compound & symmetry & system & functional & remark & result \\
\hline
TiMoSSe$_{3}$ & P3m1 & on the lattice of WMoSSe3 & r2SCAN+rVV10 & doubtful & DOS near E$_{F}$ (about ±0.2 eV) 0.197 states/eV per atom \\
Ta2NbWCo12 & I4/mmm & - & PBEsol & - & mean atomic volume 11.5 A^3/atom \\
Ga$_{3}$Al$_{3}$As$_{2}$Sb$_{4}$ & Cm & - & PW91 & - & average electron effective mass 0.10 m0 \\
AlB$_{3}$As$_{4}$ & P-43m & -3% biaxial strain in the (001) plane & rSCAN & doubtful: it includes the strain energy of another functional's geometry & energy relative to the unstrained structure 25.79 meV atom⁻¹ \\